Calculations on a surface Cu atom (bonded to 9 Cu, and to C of the adsorbate; 0.1 Å above the adsorbate-free surface's top heavy atom; one of 3 alike) beside the adsorbed product of the step AlMe2(OiPr) → AlMe(OiPr)* + Me* on clean Cu(111) surface (coverage 1.14 per nm²) with r2SCAN+rVV10 (remark: the product may have lower forms) yield a length of the shortest copper–copper bond of 2.50 Å, a length of the longest copper–copper bond of 2.55 Å and a length of the Cu-C bond to the adsorbed species of 2.21 Å.